r2SCAN meta-GGA run on tetragonal NaCu₄Zn₅Sn₂ (space group P4/mbm), (100)-oriented surface finished: workfunction = 3.8 eV
r2SCAN meta-GGA run on LiRu2O4 (space group Pnma) finished: E_form = -1.3 eV/atom
r2SCAN meta-GGA run on monoclinic Zn₃Ga₁₀GeAs₁₄ (space group C2) finished: elastic shear modulus = 35 GPa, Young's modulus (Y) = 91 GPa
r2SCAN+rVV10 run on LiMg2CoAs2 (space group P-4m2) (remark: the magnetic order is undecided) finished: total magnetic moment per atom = 0.3 Bohr magnetons per atom
HSE06 hybrid DFT run on monoclinic Bi₂CdO₄ (space group C2/m) finished: calculated direct band gap = 3.32 eV, calculated band gap including spin-orbit coupling = 3.09 eV
HSE06 hybrid DFT run on rhombohedral In₃AsS₃ (space group R3̄m) finished: calculated bandgap energy = 0.7 eV
r2SCAN meta-GGA run on orthorhombic Ni₄GaGe (space group Pmn2₁), (011)-oriented surface, NSP calculation finished: surface energy σ = 1.8 J/m2
DFT-LDA run on Pt2SbTe3 (space group P-3m1) finished: total magnetic moment per atom = 0.0 Bohr magnetons per atom
the study of adsorption in HSE06+D4 (starting from r2SCAN's structures) run on MgGa2SiP4 (space group Pmn21), (210) surface finished: H* adsorption energy ΔE_ads (hybrid DFT, HSE06+D4) = 0.04 eV
r2SCAN meta-GGA run on CoAs (space group Pnma) finished: E_form = -0.2 eV/atom; vs measured: formation enthalpy -56.9 kJ/mol, or -0.295 eV/atom
r2SCAN meta-GGA run on tetragonal Ta₅PtZn₂ (space group P4̄m2), (001)-oriented surface finished: workfunction = 4.6 eV
HSE06 hybrid DFT run on Ag5Hg2In5(SO4)12 (space group P2) finished: calculated bandgap energy = 3.2 eV
r2SCAN meta-GGA run on monoclinic AgCu₂VO₄ (space group C2/c) finished: E_form = -1.4 eV/atom
HSE06 hybrid DFT run on orthorhombic AgZnAlTe₃ (space group C222₁) finished: calculated direct band gap = 2.01 eV
r2SCAN meta-GGA run on orthorhombic titanium monosilicide (space group Cmcm) finished: volume per atom = 15 Å^3/atom
r2SCAN meta-GGA run on tetragonal TlAuS₂ (space group P4/mbm) finished: bulk modulus K = 33 GPa
r2SCAN+U run on tetragonal Ba₂YCu₃O₆ finished: elastic shear modulus = 47 GPa, Young's modulus (Y) = 123 GPa
HSE06 hybrid DFT run on monoclinic Sr₂Bi₃FeO₁₂ (space group C2/m) finished: calculated bandgap energy = 2.8 eV
the study of doping limits (r2SCAN, against HSE06's band edges) run on Rb3Y3Se4S2 (space group Cmcm) finished: E_F − E_V at the p-type doping limit = -0.22 eV, n-type pinning energy below the CBM = -0.75 eV
r2SCAN meta-GGA run on Zr3Si2 (space group P4/mbm), (201) surface finished: workfunction = 3.9 eV
r2SCANh run on monoclinic PbGe₁₅O₃₂ (space group C2) finished: calculated bandgap energy = 3.5 eV
r2SCAN meta-GGA run on cubic FeIrAl₂ (space group Fm3̄m) finished: E_form = -0.6 eV/atom
r2SCAN meta-GGA run on orthorhombic Ni₅Be₆ (space group Immm), (011)-oriented surface, NSP calculation finished: surface energy σ = 2.3 J/m2
optB86b-vdW run on monoclinic SiSeS (space group P2₁/c) finished: volumetric mass density = 3.09 g/cc, formation energy with respect to competing phases = 7 meV per atom; vs measured: SiSeS (phase not stated): density 2.63 g/cm³ (orthorhombic, shock-synthesised)